Calculated properties

We ran HSE06 hybrid DFT on As1 C2 Se1 V4 (P-6m2, No. 187) and found that its calculated E$_g$ is 0.00 eV.
When Ge1 Pd2 S6 (C2/m, No. 12) is calculated with r2SCAN meta-GGA, the m$_e$* is 0.76 m_e.
We ran DFT (PBEsol) on O4 Ru2 Yb1 (P2/m, No. 10) and found that its ΔH$_f$ is -1.37 eV per atom.
We ran r2SCAN meta-GGA on Bi1 Cs1 In1 K1 (R3m, No. 160) (at 0.5 GPa) and found that its atomic volume is 42.6 Å³/atom.
We ran r2SCAN meta-GGA on NbCoCu4 (F-43m) (on the lattice of NbIrCu4) and found that its bulk elastic modulus is 163 GPa.
We ran v2-sregTM on C40 TiSi2 (P6222) (+0.5% uniaxial strain along [1-100]) and found that its D(E) averaged from about 0.2 eV below to about 0.2 eV above E$_F$ is 0.391 states/eV per atom.
When Al2 In1 Sb3 (Imm2, No. 44) (+0.75% [010]/[100] shear strain) is calculated with mBJ (remark: doubtful), the m$_e$* is 0.09 m_e.
We ran SevenNet-0 (machine-learned potential) on Ag2 Cu2 Eu1 Ge4 La1 (C222, No. 21) and found that its ΔH$_f$ is -0.45 eV per atom.
When Hg1 Mg3 Se4 (Pmm2, No. 25) is calculated with r2SCAN meta-GGA, the bulk elastic modulus is 50 GPa.
When Zr4TiN5 (C2/m) is calculated with SevenNet-0 (machine-learned potential), the ΔH$_f$ is -1.34 eV per atom.
We ran MEAM (force field) on Cr1 Ni3 (P6$_3$/mmc, No. 194) (remark: not the ground state; without LO-TO splitting) and found that its highest phonon wavenumber at q = 0 (without LO–TO splitting) is 278 1/cm.
We ran r2SCAN meta-GGA on Fe1 Ga5 Ta1 (P4/mmm, No. 123) ((001)-plane biaxial strain: -2.25%, cell clamped out of plane) and found that its reflectance at 589 nm is 47.88 %, its refractive index at 589 nm is 3.314, its optical constant k at λ = 589 nm is 2.612, its refractive index at 193 nm is 2.026 and its optical constant k at λ = 193 nm is 3.254.
When Mn6B2Si (Immm) is calculated with MACE-MPA-0 (machine-learned potential), the isotropic shear modulus μ (Hill approximation) is 119.2 GPa, the E$_{VRH}$ is 292.8 GPa, the ν$_H$ is 0.228, the polycrystalline P-wave velocity is 6.882 km s⁻¹, the transverse wave speed c$_T$ in a polycrystalline solid is 4.083 km s⁻¹ and the θ$_D$^el is 629.2 K.
We ran vdW-DF2 on Ge3 Se5 Sn2 (Immm, No. 71) ((001) biaxial strain, ε = -3%) and found that its E(ε) − E(0) is 15.17 meV atom⁻¹ and its average in-plane stress (tensile positive) is -2.981 GPa.
We ran DFT (PBEsol) on high-pressure clinoenstatite (MgSiO$_3$) ((100) biaxial strain, ε = +2%) and found that its m$_e$* is 0.40 m_e.
We ran optB88-vdW on L12 Pt$_3$Al ((111) biaxial strain, ε = +1%) and found that its D(E) averaged from about 0.2 eV below to about 0.2 eV above E$_F$ is 0.725 states/eV per atom, its Fermi-surface average of v$_F$ is 3.759 10⁵ m/s, its E(ε) − E(0) is 3.356 meV atom⁻¹ and its average in-plane stress (tensile positive) is 3.471 GPa.